r²SCAN+rVV10 run on Ag2 Sb1 Te5 in P-1 finished: computed band gap Eg = 0.00 eV
r2SCAN meta-GGA run on NaCu2(SO4)2(OH)·H2O in Cm finished: net magnetic moment μ = 0.00 Bohr magnetons per atom
r2SCAN meta-GGA run on Co2 K2 Pd1 Se4 in Fmmm finished: Vzz at the K nucleus = -1.10 ×10²¹ V/m², K quadrupolar asymmetry parameter ηQ = 0.66, magnitude of e²qQ/h at the K site = 1.61 MHz, highest K NQR frequency = 0.862 MHz, Vzz at the Co nucleus = 10.3 ×10²¹ V/m², Co quadrupolar asymmetry parameter ηQ = 0.61
r²SCAN+rVV10 run on Ba2 Bi6 Zn1 in C2/m finished: CIELAB lightness L* = 84, color coordinate a* = 0.00, CIE 1976 b* coordinate = 4, CIELAB chroma = 4
r²SCAN shifted to the HSE06 gap run on O6 Pb3 Rb2 in C2/m finished: n(0) = 2.16, ε∞ = 4.65, index of refraction at 589 nm = 2.68, optical anisotropy Δn in the long-wavelength limit = 0.273, birefringence (λ = 589 nm) = 0.846, absorption threshold for vertical transitions at α = 1 μm⁻¹ = 2.26 eV
r2SCAN meta-GGA run on Al1 Ca5 in Cmmm finished: hyperbolic spectral bandwidth Δ(ħω) = 0.00 eV, ⟨ε2^inter⟩ (800–2500 nm) = 34
r2SCAN meta-GGA run on LiNb7O12 in P21/c finished: density-of-states mass of conduction electrons = 10 m_e, effective conduction band density of states (300 K) = 7.9e+20 cm⁻³, energy of the next same-spin conduction band above the lowest conduction band = 0.00 eV, effective mass of holes = 3.4 m_e, DOS effective mass m*_DOS (holes) = 4.5 m_e, Nv at 300 K = 2.4e+20 cm⁻³
r2SCAN meta-GGA run on tetragonal tungsten bronze K2LaTa5O15 finished: average electron effective mass = 0.93 m_e
r2SCAN meta-GGA run on Ba2 O6 Pd1 Te1 in C2/m finished: maximum integrated spin magnetization within an atomic sphere = 1.21 μ_B
r2SCAN meta-GGA run on Ca2 Ir1 Pd1 Sn4 in Amm2 finished: resistivity–mean free path product along the worst axis = 23.6 ×10⁻¹⁶ Ω m²
r2SCAN meta-GGA run on BaSrCa in Fmm2 finished: computed band gap Eg = 0.00 eV
r2SCAN meta-GGA run on Ca2 F8 Hg1 Sr1 in Pmmm finished: hole effective mass along a = 2.4 m_e, mh* along b = 3.7 m_e
r2SCAN meta-GGA run on Ba2 Pt1 Zn2 in C2/m finished: D(EF) with spin-orbit interaction = 0.55 per eV per atom
r²SCAN+rVV10 run on Cd1 Cl5 Cs1 Zn1 in C2/c finished: me* along c = 0.43 m_e, electron effective mass along the b axis = 0.46 m_e, conduction-band effective mass along the bc-plane normal = 0.54 m_e
r2SCAN meta-GGA run on Cu1 Mg6 Pd1 in I4/mmm finished: plasma frequency = 6.91 eV, rms Fermi velocity ⟨v_F²⟩^(1/2) = 11.0 ×10⁵ m/s, ρ0 × λ = 11.8 ×10⁻¹⁶ Ω m², minimum unscreened plasma frequency = 6.41 eV, largest principal plasma frequency = 7.14 eV, ρλ product along the best axis = 11.0 ×10⁻¹⁶ Ω m²
r2SCAN meta-GGA run on UMn2 in Fd-3m finished: minimum Mn–Mn interatomic distance = 2.59 angstrom, U–Mn nearest-neighbor distance = 3.03 angstrom
r2SCAN meta-GGA run on Ni1 P2 Si3 in P1 finished: interband threshold energy Eib = 0.79 eV, solar absorptance of an opaque sample = 53 %, visible light transmittance of a 10 nm film = 21 %, hyperbolic spectral bandwidth Δ(ħω) = 0.00 eV, ⟨ε2^inter⟩ (800–2500 nm) = 6.4
r2SCAN meta-GGA run on C1 Ni2 Ti4 in Fd-3m finished: single-crystal elastic constant C11 = 311 GPa, single-crystal elastic constant C12 = 120 GPa, single-crystal elastic constant C44 = 87.1 GPa
r2SCAN meta-GGA run on SrHfO3 (strontium hafnium oxide) in R-3c finished: mass density = 7.61 g/cm3 [observed: SrHfO3 (orthorhombic perovskite, Pnma): density = 7.6 g/cm³]
r²SCAN with spin–orbit coupling run on NaY(CO3)2 (sodium yttrium double carbonate) in C2/c finished: spin-splitting energy ΔE (VB) = 0.00 meV, spin-splitting parameter α of the valence band = 0.00 eV Å, conduction band spin-splitting energy = 0.00 meV, spin-splitting coefficient α for conduction electrons = 0.00 eV Å
r2SCAN meta-GGA run on Cu2 Si2 Sm1 in I4/mmm finished: imaginary part of the dielectric constant due to interband transitions at 3 eV = 14, imaginary part of the dielectric constant due to interband transitions at 5 eV = 9.9
r2SCAN meta-GGA run on La2Ir5B2 in R-3m finished: imaginary part of the dielectric constant due to interband transitions at 3 eV = 18, imaginary part of the dielectric constant due to interband transitions at 5 eV = 9.5
r2SCAN meta-GGA run on AcAg(SeO4)2 in P-1 finished: Se–O nearest-neighbor distance = 1.64 angstrom, Ag–O nearest-neighbor distance = 2.48 angstrom, Ac–O nearest-neighbor distance = 2.62 angstrom
r2SCAN meta-GGA run on Si1 Zr3 in I4/mmm finished: Zr–Si nearest-neighbor distance = 2.96 angstrom, minimum Zr–Zr interatomic distance = 2.96 angstrom